When orthorhombic Ta2TiN4 in Cmcm, no. 63 is calculated with r2SCAN meta-GGA, the calculated density is 10.45 g/cm3, the signed distance to the hull of all other phases (positive above) is 141 meV/atom, the E_coh is 6.99 eV per atom and the DOS(EF) is 0.28 per eV per atom.

When hexagonal Cu2Pd3Ca in P6/mmm, no. 191 is calculated with r2SCAN meta-GGA, the calculated density is 8.01 g/cm3, the signed distance to the hull of all other phases (positive above) is 44 meV/atom, the E_coh is 4.07 eV per atom and the DOS(EF) is 0.37 per eV per atom.

We ran r2SCAN meta-GGA on cubic Pt3Ac in Pm-3m, no. 221 and found that its calculated density is 16.97 g/cm3, its signed distance to the hull of all other phases (positive above) is 249 meV/atom, its E_coh is 5.89 eV per atom and its DOS(EF) is 0.57 per eV per atom.

We ran r2SCAN meta-GGA on tetragonal AgCeSb2 in P4/nmm, no. 129 and found that its calculated density is 7.83 g/cm3, its signed distance to the hull of all other phases (positive above) is -74 meV/atom, its E_coh is 3.78 eV per atom and its DOS(EF) is 0.47 per eV per atom.

When Li3Ni4Al2 in P-3m1 is calculated with r2SCAN meta-GGA, the calculated density is 4.98 g/cm3, the signed distance to the hull of all other phases (positive above) is 70 meV/atom, the E_coh is 3.66 eV per atom and the DOS(EF) is 0.35 per eV per atom.

When orthorhombic Mg8B56N in Pmm2, no. 25 (without spin polarization) is calculated with r2SCAN meta-GGA, the calculated density is 2.63 g/cm3, the E_coh is 5.76 eV per atom and the DOS(EF) is 0.06 per eV per atom.

We ran r²SCAN+rVV10 on tetragonal CaB2C2 in I4/mcm, no. 140 and found that its calculated density is 2.72 g/cm3, its signed distance to the hull of all other phases (positive above) is -80 meV/atom and its E_coh is 6.49 eV per atom.

We ran r2SCAN meta-GGA on monoclinic TaZr5N6 in C2/m, no. 12 and found that its calculated density is 8.47 g/cm3, its signed distance to the hull of all other phases (positive above) is 72 meV/atom, its E_coh is 7.21 eV per atom and its DOS(EF) is 0.35 per eV per atom.

We ran r²SCAN+U on triclinic V2Si4O11 in P-1, no. 2 and found that its calculated density is 3.30 g/cm3 and its signed distance to the hull of all other phases (positive above) is 89 meV/atom.

When monoclinic PdCa3Ge3 in C2/m, no. 12 is calculated with r2SCAN meta-GGA, the calculated density is 4.67 g/cm3, the signed distance to the hull of all other phases (positive above) is -8 meV/atom, the E_coh is 3.94 eV per atom and the DOS(EF) is 0.29 per eV per atom.

When cubic Al2Mo3C in P4132, no. 213 is calculated with DFT-LDA, the calculated density is 7.54 g/cm3, the signed distance to the hull of all other phases (positive above) is 59 meV/atom and the DOS(EF) is 0.63 per eV per atom.

We ran r2SCAN meta-GGA on triclinic Ga8GeSi7O28 in P1, no. 1 and found that its calculated density is 4.35 g/cm3, its signed distance to the hull of all other phases (positive above) is 37 meV/atom and its E_coh is 5.63 eV per atom.